r²SCAN+rVV10 predicts that an unsupported 6-cation-layer ZrO2 (100) slab cleaved from the monoclinic P21/c phase (with 2 × (O replaced by 2 F) on each face per 28 Å² cell) (remark: not checked against measurements) has a ⟨q_Bader⟩ of cations in cation layer 1 (surface layer = 1, average of both faces) of 2.77 e, a ⟨q_Bader⟩ of cations in cation layer 2 (surface layer = 1, average of both faces) of 2.68 e and a ⟨q_Bader⟩ of cations in cation layer 3 (surface layer = 1, average of both faces) of 2.68 e.